First-principles data

compound & symmetry & system & method & remark & solute-vacancy binding energy (positive if they attract) [eV] \\
\hline
Mo2N (dimolybdenum nitride) & I4_1/amd, tetragonal & vacancy-mediated migration of cobalt, substituting for Mo, as a complex with a vacant Mo site & PBEsol on r2SCAN geometries & not checked against measurements; the host's order may not be its lowest; the perfect host can distort, which makes this less sure; may not be converged with the cell's size & -0.01 \\
RuTi & Pm-3m, cubic & vacancy-mediated migration of aluminum, substituting for Ru, as a complex with a vacant Ru site & PBEsol on r2SCAN geometries & not checked against measurements; a structure wasn't relaxed in its final electronic state & 0.02 \\
CuAl2 (copper dialuminide) & I4/mcm, tetragonal & vacancy-mediated migration of gallium, substituting for Al, as a complex with a vacant Al site & optB86b-vdW on r2SCAN geometries & not checked against measurements & 0.07 \\
TaC (tantalum(IV) carbide) & Fm-3m, cubic & vacancy-mediated migration of zinc, substituting for C, as a complex with a vacant C site & PBEsol on r2SCAN geometries & not checked against measurements & 0.04 \\
TaN (tantalum(III) nitride) & P-6m2, hexagonal & vacancy-mediated migration of cobalt, substituting for Ta, as a complex with a vacant Ta site & RPBE on r2SCAN geometries & not checked against measurements & 0.49 \\
NiSi (nickel monosilicide) & Pnma, orthorhombic & vacancy-mediated migration of magnesium, Si sublattice, paired with V_Si, lattice parameters b < a < c & RPBE on r2SCAN geometries & not checked against measurements & -0.03 \\
WC (tungsten monocarbide) & P-6m2, hexagonal & vacancy-mediated migration of magnesium, substituting for W, as a complex with a vacant W site & PBEsol on r2SCAN geometries & not checked against measurements; may not be converged with the cell's size & 0.66 \\
TaSi2 (tantalum disilicide) & P6_222, hexagonal & vacancy-mediated migration of manganese, substituting for Ta, as a complex with a vacant Ta site & RPBE on r2SCAN geometries & not checked against measurements & 0.21 \\
TiSi2 (titanium disilicide) & Fddd, orthorhombic & vacancy-mediated migration of magnesium, replacing silicon, with a silicon-site vacancy as its partner, axes labelled in order of increasing length a, b, c & RPBE on r2SCAN geometries & not checked against measurements & 0.43 \\
TiC & Fm-3m & Ni migration by the vacancy mechanism, on C's site, paired with a vacancy of C & optB86b-vdW on r2SCAN geometries & not checked against measurements & 0.05 \\
TiAl3 & I4/mmm & Hf migration by the vacancy mechanism, on Al's site, paired with a vacancy of Al & PBEsol on r2SCAN geometries & not checked against measurements; the host rearranges differently round the pair and the lone vacancy & 0.66 \\
Al3Sc (scandium trialuminide) & Pm-3m, cubic & vacancy-mediated migration of gold, substituting for Al, as a complex with a vacant Al site & optB86b-vdW on r2SCAN geometries & not checked against measurements & -0.07 \\
VN (vanadium(III) nitride) & P-6m2, hexagonal & vacancy-mediated migration of tungsten, V-site substitutional–vacancy pair, vacancy also on the V site & PBEsol on r2SCAN geometries & not checked against measurements & 0.52 \\
MoC (molybdenum monocarbide) & P-6m2, hexagonal & vacancy-mediated migration of cobalt, substituting for Mo, as a complex with a vacant Mo site & optB86b-vdW on r2SCAN geometries & not checked against measurements & 0.19 \\
CoSi2 (cobalt disilicide) & Fm-3m, cubic & vacancy-mediated migration of magnesium, substituting for Si, as a complex with a vacant Si site & DFT-r2SCAN & not checked against measurements; the host rearranges differently round the pair and the lone vacancy & 0.41 \\
Ta2C (ditantalum carbide) & P-3m1, trigonal & vacancy-mediated migration of silver, substituting for Ta, as a complex with a vacant Ta site & DFT-r2SCAN & not checked against measurements & 1.06 \\
Ta2AlC & P63/mmc & Cu migration by the vacancy mechanism, on Al's site, paired with a vacancy of Al & PBEsol on r2SCAN geometries & not checked against measurements & -0.12 \\
RuAl (ruthenium monoaluminide) & Pm-3m, cubic & vacancy-mediated migration of tin, substituting for Ru, as a complex with a vacant Ru site & optB86b-vdW on r2SCAN geometries & not checked against measurements; may not be converged with the cell's size & 0.22 \\
HfN & Fm-3m & Au migration by the vacancy mechanism, on N's site, paired with a vacancy of N & RPBE on r2SCAN geometries & not checked against measurements & 0.15 \\
W2C & P-31m & Cu migration by the vacancy mechanism, on W's site, paired with a vacancy of W & PBEsol on r2SCAN geometries & not checked against measurements & 0.12 \\
MoN & Pnma & W migration by the vacancy mechanism, on Mo's site, paired with a vacancy of Mo, axes b < c < a & optB86b-vdW on r2SCAN geometries & not checked against measurements; the perfect host can distort, which makes this less sure & 0.15 \\
Ta2N (tantalum heminitride) & P-31m, trigonal & vacancy-mediated migration of cobalt, substituting for Ta, as a complex with a vacant Ta site & optB86b-vdW on r2SCAN geometries & not checked against measurements & 0.45 \\
WSi2 & I4/mmm & Co migration by the vacancy mechanism, on W's site, paired with a vacancy of W & PBEsol on r2SCAN geometries & not checked against measurements; may not be converged with the cell's size & 0.25 \\
NbN & P-6m2 & Ru migration by the vacancy mechanism, on Nb's site, paired with a vacancy of Nb & optB86b-vdW on r2SCAN geometries & not checked against measurements & 1.01 \\
N3Ta4 & I4/mmm, tetragonal & vacancy-mediated migration of nickel, atomically ordered alloy, impurity substituting for tantalum and paired with a vacant tantalum site & optB86b-vdW on r2SCAN geometries & not checked against measurements & 0.40 \\
ZrN (zirconium(III) nitride) & Fm-3m, cubic & vacancy-mediated migration of tungsten, substituting for Zr, as a complex with a vacant Zr site & PBEsol on r2SCAN geometries & not checked against measurements & 0.23 \\
Nb2N (niobium subnitride) & P-31m, trigonal & vacancy-mediated migration of ruthenium, substituting for Nb, as a complex with a vacant Nb site & optB86b-vdW on r2SCAN geometries & not checked against measurements; a structure wasn't relaxed in its final electronic state & 0.51 \\
CNTi2 & I4_1/amd, tetragonal & vacancy-mediated migration of tungsten, atomically ordered alloy, impurity substituting for titanium and paired with a vacant titanium site & RPBE on r2SCAN geometries & not checked against measurements & 0.44 \\
NbC (niobium(IV) carbide) & Fm-3m, cubic & vacancy-mediated migration of copper, substituting for C, as a complex with a vacant C site & DFT-r2SCAN & not checked against measurements & -0.05 \\
MoSi2 (moly disilicide) & I4/mmm, tetragonal & vacancy-mediated migration of sodium, substituting for Si, as a complex with a vacant Si site & RPBE on r2SCAN geometries & not checked against measurements; may not be converged with the cell's size & 0.02 \\
NiAl (nickel monoaluminide) & Pm-3m, cubic & vacancy-mediated migration of rhodium, substituting for Al, as a complex with a vacant Al site & optB86b-vdW on r2SCAN geometries & not checked against measurements; a lower, disordered structure isn't counted & 0.32 \\
V2N (divanadium nitride) & P-31m, trigonal & vacancy-mediated migration of tungsten, V-site substitutional–vacancy pair, vacancy also on the V site & PBEsol on r2SCAN geometries & not checked against measurements & 0.27 \\